## fluorinated monoclinic HfO2(-111), with 18.3 F per nm², C atom (in CH3; bonded to 3 H, and to Hf of the surface) of reacted InMe3 (split into C2H6In (on F) and CH3 (on Hf)), coverage 0.76 per nm²
PBEsol ΔSCF on r²SCAN+rVV10 geometries results
remark: not checked against measurements; the surface is metastable, as it has a lower form; other products may be lower
C 1s core-level shift relative to C bonded to 3 H and In in gas-phase InMe3: 0.62 eV